Computed values

We ran PBEsol on NbH (I4/mmm) and found that its density of states within about 0.2 eV of the Fermi level is 0.533 states/eV per atom and its mean Fermi velocity is 4.809 10⁵ m/s. We ran r²SCAN on alpha-Ti (P6₃/mmc) and found that its density of states within about 0.2 eV of the Fermi level is 0.930 states/eV per atom, its mean Fermi velocity is 3.121 10⁵ m/s, its shear modulus (Hill average) is 52.36 GPa, its Young's modulus (Hill average) is 136.8 GPa, its energy relative to the fcc structure is -70.63 meV/atom and its Poisson's ratio (Hill average) is 0.306. In the lab, it shows a shear modulus of 45.6 GPa (α), a Young's modulus of 103 GPa (298 K, wire) and a Poisson's ratio of 0.321 (293 K).